amorphous In-Ga-Zn-O (In:Ga:Zn = 1:3:6), Zn atom (neighbours O at 1.97, 2.03, 2.07, 2.13 and 2.14 Å; nearest metal Ga at 2.79 Å; 3.32 Å from the defect) at interstitial H (charge 0; as H on metal; nearest metals Zn at 1.8 Å, Zn at 2.4 Å, Ga at 2.7 Å, Ga at 2.8 Å and In at 3.3 Å)
functional: LAK on r²SCAN geometries
remark: a learned potential made the glass; the structure isn't a minimum in HSE06; the isotropic part lacks core polarization; this form is never the stable one in HSE06
⁶⁷Zn isotropic hf coupling: -3.9 MHz
zinc-67 principal hyperfine parameter A of smallest magnitude: -3.7 MHz
intermediate-magnitude principal component of the zinc-67 hyperfine interaction: -3.8 MHz
largest-magnitude principal value of the ⁶⁷Zn hyperfine tensor: -4.1 MHz

amorphous In-Ga-Zn oxide (In:Ga:Zn = 5:1:6), Zn atom (neighbours O at 1.95, 1.98 and 2.08 Å; nearest metal Zn at 2.77 Å; 1.77 Å from the defect) with the most spin in its sphere at an O vacancy (charge +1; the missing O was bonded to 1 In, 1 Ga and 2 Zn; nearest metals Zn at 1.8 Å, Zn at 1.8 Å, In at 2.6 Å, Ga at 2.9 Å and Zn at 3.5 Å)
functional: r²SCAN
remark: not checked against measurements; a learned potential made the glass; it may ionize in a larger cell; the isotropic part lacks core polarization; this form is never the stable one in HSE06
⁶⁷Zn isotropic hf coupling: 257 MHz
zinc-67 principal hyperfine parameter A of smallest magnitude: 247 MHz
intermediate-magnitude principal component of the zinc-67 hyperfine interaction: 250 MHz
largest-magnitude principal value of the ⁶⁷Zn hyperfine tensor: 274 MHz

amorphous InGaZnO4 of low density (4.75 g/cm³), Zn atom (neighbours O at 1.89, 1.94, 1.96 and 2.07 Å; nearest metal In at 3.05 Å; 4.71 Å from the defect) at an O vacancy (charge +1; the missing O was bonded to 2 In and 1 Ga; nearest metals Ga at 1.8 Å, In at 2.1 Å, Zn at 3.3 Å, In at 3.5 Å and In at 3.7 Å)
functional: HSE06 on r²SCAN geometries
remark: not checked against measurements; a learned potential made the glass; the isotropic part lacks core polarization; this form is never the stable one in HSE06
⁶⁷Zn isotropic hf coupling: 10.6 MHz
zinc-67 principal hyperfine parameter A of smallest magnitude: 9.9 MHz
intermediate-magnitude principal component of the zinc-67 hyperfine interaction: 10.0 MHz
largest-magnitude principal value of the ⁶⁷Zn hyperfine tensor: 11.9 MHz

amorphous gallium-zinc oxide (5:1 Ga:Zn), Zn atom (neighbours O at 1.90, 1.96, 1.98 and 2.06 Å; nearest metal Zn at 3.00 Å; 2.45 Å from the defect) at an O vacancy holding two H (charge +1; as unbonded H and H on metal; the missing O was bonded to 3 Ga; nearest metals Ga at 1.7 Å, Ga at 2.1 Å, Ga at 2.5 Å, Ga at 3.0 Å and Ga at 3.4 Å)
functional: HSE06 on r²SCAN geometries
remark: a learned potential made the glass; the isotropic part lacks core polarization; this form is never the stable one in HSE06
⁶⁷Zn isotropic hf coupling: -14.3 MHz
zinc-67 principal hyperfine parameter A of smallest magnitude: -13.2 MHz
intermediate-magnitude principal component of the zinc-67 hyperfine interaction: -14.6 MHz
largest-magnitude principal value of the ⁶⁷Zn hyperfine tensor: -15.2 MHz

amorphous In-Ga-Zn-O (In:Ga:Zn = 1:3:2), Zn atom (neighbours O at 1.89, 1.90 and 1.94 Å; nearest metal Zn at 2.94 Å; 1.88 Å from the defect) at an O vacancy (charge +1; the missing O was bonded to 1 In, 1 Ga and 2 Zn; nearest metals Ga at 1.6 Å, Zn at 1.9 Å, Zn at 2.3 Å, In at 2.7 Å and Ga at 3.5 Å)
functional: r²SCAN
remark: not checked against measurements; a learned potential made the glass; the isotropic part lacks core polarization; this form is never the stable one in HSE06
⁶⁷Zn isotropic hf coupling: 20.1 MHz
zinc-67 principal hyperfine parameter A of smallest magnitude: 12.2 MHz
intermediate-magnitude principal component of the zinc-67 hyperfine interaction: 16.6 MHz
largest-magnitude principal value of the ⁶⁷Zn hyperfine tensor: 31.5 MHz

amorphous gallium-zinc oxide (1:1 Ga:Zn), Zn atom (neighbours O at 1.98, 1.99, 2.04 and 2.07 Å; nearest metal Ga at 2.87 Å; 4.38 Å from the defect) at an O vacancy holding one H (charge 0; as H on metal; the missing O was bonded to 2 Ga and 2 Zn; nearest metals Ga at 1.8 Å, Ga at 1.8 Å, Zn at 2.3 Å, Zn at 2.3 Å and Zn at 3.5 Å)
functional: HSE06 on r²SCAN geometries
remark: not checked against measurements; a learned potential made the glass; the isotropic part lacks core polarization; this form is never the stable one in HSE06
⁶⁷Zn isotropic hf coupling: 15.4 MHz
zinc-67 principal hyperfine parameter A of smallest magnitude: 15.0 MHz
intermediate-magnitude principal component of the zinc-67 hyperfine interaction: 15.5 MHz
largest-magnitude principal value of the ⁶⁷Zn hyperfine tensor: 15.7 MHz

amorphous Ga-Zn oxide (Ga:Zn = 2:1), Zn atom (neighbours O at 1.82 and 1.97 Å; nearest metal Ga at 2.58 Å; 1.52 Å from the defect) with the most spin in its sphere at an O vacancy (charge +1; the missing O was bonded to 1 Ga and 2 Zn; nearest metals Zn at 1.5 Å, Ga at 2.0 Å, Zn at 2.8 Å, Ga at 3.0 Å and Zn at 3.1 Å)
functional: LAK on r²SCAN geometries
remark: not checked against measurements; a learned potential made the glass; the isotropic part lacks core polarization; this form is never the stable one in HSE06
⁶⁷Zn isotropic hf coupling: 389 MHz
zinc-67 principal hyperfine parameter A of smallest magnitude: 374 MHz
intermediate-magnitude principal component of the zinc-67 hyperfine interaction: 381 MHz
largest-magnitude principal value of the ⁶⁷Zn hyperfine tensor: 412 MHz

amorphous gallium-zinc oxide (1:5 Ga:Zn), Zn atom (neighbours O at 1.92, 1.95 and 1.96 Å; nearest metal Zn at 2.53 Å; 2.18 Å from the defect) with the most spin in its sphere at an O vacancy (charge +1; the missing O was bonded to 5 Zn; nearest metals Zn at 2.2 Å, Zn at 2.2 Å, Zn at 2.3 Å, Zn at 2.4 Å and Zn at 2.7 Å)
functional: r²SCAN
remark: not checked against measurements; a learned potential made the glass; it may ionize in a larger cell; the isotropic part lacks core polarization; this form is never the stable one in HSE06
⁶⁷Zn isotropic hf coupling: 231 MHz
zinc-67 principal hyperfine parameter A of smallest magnitude: 220 MHz
intermediate-magnitude principal component of the zinc-67 hyperfine interaction: 224 MHz
largest-magnitude principal value of the ⁶⁷Zn hyperfine tensor: 249 MHz